Ag₂Cu₂Cd₂SnGeSe₈ (space group C2) was studied in vdW-DF-cx (remark: doubtful: it includes the strain energy of another functional's geometry), where its energy of mixing from AgCuCdGeSe4 and AgCuCdSnSe4 in the I-4 structure equals 2.069 meV/atom.